* clean Si(100)-p(2×2) with buckled dimers, surface Si atom (bonded to 3 Si, and to O of the adsorbate; 0.4 Å below the adsorbate-free surface's top heavy atom) beside intact adsorbed Cr(CO)6, at a coverage of 0.85/nm²: r2SCAN ΔSCF on r2SCAN+rVV10 geometries (remark: its lab check passed, but had no case like this) initial-state contribution to the Si 2p3/2 core-level shift relative to the substrate peak 1.00 eV